Computed values

With r2SCAN+U, we obtain for KFe5O8 in P4332 a formation energy of -1.63 eV per atom.
Calculations on orthorhombic CrB with r2SCAN yield a shear modulus of 240 GPa and a Young's modulus of 562 GPa.
With PBEsol+DMFT at 600 K with a fixed double counting, paramagnetic, we obtain for TiTe3 in P2_1/m a paramagnet's gap by DMFT of 0.0 eV, a mass enhancement by DMFT of 1.08, an electronic heat capacity coefficient γ by DMFT, per formula unit of 4.2 mJ/(mol K²), an instantaneous local moment by DMFT of 1.59 μB and a lasting local moment by DMFT of 0.06 μB.
With r2SCAN, we obtain for NaGaH4 in P2_1/c (remark: the crystal is unstable) a mean energy to give off all its H2 of -0.14 eV per molecule.
Calculations on Ba3Zn2O5 in Fmm2 with r2SCAN yield a calculated band gap of 2.41 eV.
With r2SCAN, we obtain for LaYSc2O6 in Pmn2_1 a calculated least direct gap of 4.74 eV.
Calculations on Ta3Te5 in P6_3/mmc with r2SCAN+rVV10 yield a magnetic moment of 0.00 μB per atom.
Calculations on LuZn3WN5 in Ima2 with r2SCAN yield a volume of 12.4 Å³ per atom.